First-principles data

crystal; space group; functional; calculated band gap [eV]
NaLuSe2; R-3m; r2SCAN50; 5.17